monoclinic InGa₅N₅As (Cm, #8), substitutional Si impurity at the Ga site (Si_Ga) (site 2 of 5), substituted fraction x = 1/15
functional: PET-OMat-S (machine-learned potential)
energy of substitution: -0.34 eV

monoclinic In₃GaAl₂Sb₆ (P2, #3), substitutional Si impurity at the Al site (Si_Al), substituted fraction x = 1/4
functional: HSE06
computed widest DOS gap near the Fermi level E_F: 0.310 eV
computed E_LUMO − E_HOMO: 0.000 eV

orthorhombic TaW₃Mo₄Ru₄Pt₄ (Immm, #71)
functional: r2SCAN
E_form: -0.23 eV/atom

tetragonal BaSc₄Al₅ (P4/mmm, #123), substitutional Zn impurity at the Al site (Zn_Al) (site 3 of 3), substituted fraction x = 1/20
functional: PBEsol
energy of substitution: 0.11 eV

BaSn2Te3 (P-3m1), (10-10) surface, 15.9 Å film
functional: PBEsol
CBM depth below vacuum: 3.87 eV

orthorhombic NiAl₃ (Pnma, #62), substitutional Fe impurity at the Al site (Fe_Al) (3-fold site), x_Fe = 4.17%
functional: rMS-RPBEl
density of states within about 0.4 eV of the Fermi energy: 0.339 states/eV per atom
spin polarisation near the Fermi level: -6.34 %
total magnetization of the cell: 2.03 Bohr magnetons
maximum local spin moment: 2.120 Bohr magnetons

TaMnB4 (P6/mmm), Co substituting for Mn, 1 in 8
functional: PBEsol
energy of substitution: 0.87 eV

rhombohedral Hf₅Al₂N₃ (R3̄m, #166), neutral N-site vacancy (V_N) (site 1 of 2), supercell size: 40 atoms, reference: pure elements
functional: PET-MAD-S 1.6 (machine-learned potential)
defect formation enthalpy ΔH_f: 4.52 eV

trigonal ScTeI (P3m1, #156), atomically thin sheet, layer count 2
functional: r2SCAN+D3(BJ)
remark: doubtful
CBM depth below vacuum: 3.61 eV

TiNb2Mo4Al (R-3m)
functional: PBEsol
density of states within about 0.2 eV of the Fermi energy: 0.925 states/eV per atom
modulus of rigidity (Hill average): 62.30 GPa
E_VRH: 169.9 GPa
C11: 292.1 GPa
C12: 176.4 GPa
C13: 151.3 GPa

hexagonal Nb₄Co₆GaGe (P6̄m2, #187)
functional: r2SCAN
density of states within about 0.4 eV of the Fermi energy: 1.138 states/eV per atom

trigonal Cd₅HgSeTe₅ (P3m1, #156), neutral Cd-site vacancy (V_Cd) (site 5 of 5), 36-site supercell
functional: HISS
computed E_LUMO − E_HOMO: 0.000 eV

cubic VCr₄Al (F4̄3m, #216), neutral vanadium on the Cr site, 24-site supercell
functional: LDA
density of states within about 0.4 eV of the Fermi energy: 0.614 states/eV per atom

La2YIn3Se6 (C2/m)
functional: r2SCAN
E_form: -1.54 eV/atom

α-Ti, substitutional Sr (Sr_Ti), x_Sr = 2.08%
functional: r2SCAN
density of states within about 0.4 eV of the Fermi energy: 1.146 states/eV per atom

monoclinic Nb₄AsP₃ (Pc, #7), neutral Nb-site vacancy (V_Nb) (next to 2 As and 4 P), supercell size: 32 atoms, reference: pure elements
functional: r2SCAN
defect formation enthalpy ΔH_f: 4.40 eV